Simulation summary

- Ga27SiAs26 (F-43m, cubic): r2SCAN compression modulus 72 GPa
- ScAuAl (P-62c), (11-22) surface: r2SCAN specific surface energy 1.4 J m⁻²